rhombohedral Al<sub>8</sub>As<sub>4</sub>PSb<sub>3</sub> in R3m, No. 160
functional: PBEsol
average volume per atom: 25 A^3/atom

monoclinic GeNb<sub>4</sub>Pd<sub>4</sub>Si<sub>3</sub> in Pm, No. 6
functional: PBEsol
calculated electronic band gap: 0.0 eV

CaC2-type yttrium dicarbide
functional: HISS
D(E) averaged from about 0.2 eV below to about 0.2 eV above E<sub>F</sub>: 0.210 states/eV per atom
average electron speed at the Fermi level: 10.88 10⁵ m/s

PtGa in Pm-3m, on the lattice of PtAl
functional: LDA
D(E) averaged from about 0.2 eV below to about 0.2 eV above E<sub>F</sub>: 0.416 states/eV per atom
average electron speed at the Fermi level: 7.775 10⁵ m/s

rhombohedral Co<sub>3</sub>FeSc<sub>2</sub> in R-3m, No. 166
functional: PBEsol
bulk elastic modulus: 113 GPa

cubic Cr<sub>5</sub>CuSe<sub>8</sub> in F-43m, No. 216
functional: PBEsol
magnetization M: 1.1 μB per atom

MnCu2Ga in Fm-3m, started as Fm-3m
functional: PBEsol
bulk elastic modulus: 139 GPa

monoclinic Ce<sub>2</sub>Ir<sub>2</sub>Mn in C2/m, No. 12
functional: PBEsol
D(E) averaged from about 0.4 eV below to about 0.4 eV above E<sub>F</sub>: 2.623 states/eV per atom
highest spin magnetic moment among all atomic sites: 3.106 μ_B